First-principles data

According to r2SCAN+rVV10, the (101) surface of SnSbSe3 (space group P21/m) (ending in SnSe over Se) has a work function φ of 4.78 eV.